Simulation summary

At the PET-MAD-S 1.6 (machine-learned potential) level, Sc_Hf in Hf2TaRu in #123 (1 in 16) shows a ΔE_sub of 0.2 eV.